First-principles data

DFT (r2SCAN) run on amorphous In-Ga oxide (In:Ga = 2:1), O atom (bonded to 3 In and 1 Ga; 3.94 Å from the defect) at an O vacancy holding one H (charge -1; as H on metal; the missing O was bonded to 2 In and 1 Ga; nearest metals In at 1.4 Å, In at 1.9 Å, Ga at 2.2 Å, In at 3.4 Å and In at 3.4 Å) (remark: not checked against measurements; a learned potential made the glass; metals trap two of the electrons, and in HSE06 such forms are almost never as stable as charge +1; without the cell's charged background, about 0.2 eV higher per unit of positive charge; with the core hole its sign may differ) finished: O 1s XPS binding energy shift (initial-state approximation) referenced to the mean of all O sites in the defect-free film = 0.41 eV, O 1s binding energy shift in the initial-state approximation, relative to the same atom without the defect = -0.04 eV
harmonic transition-state theory on r²SCAN+rVV10//rev-vdW-DF2 run on the reaction CCHCHCHCCHO* → CCCHCHCCHO* + H* on Mo(111) (remark: the same calculation in rev-vdW-DF2 missed its lab check on barriers) finished: log₁₀ of the forward rate constant kf (s⁻¹) at 200 °C = 11.5, log₁₀ of the forward rate constant kf (s⁻¹) at 300 °C = 11.8, log₁₀ of the forward rate constant kf (s⁻¹) at 400 °C = 12.0, log10 of the reverse rate constant in s⁻¹ at 300 °C, per site at unit coverages = 4.2